Computed values

Q: What does r2SCAN+SOC give for a neutral Si monovacancy (site 5 of 15) in SnSi₁₅ in #156 (64-atom cell)?
A: The electronic density of states near the Fermi level (within about 0.4 eV) is 0.087 states/eV per atom.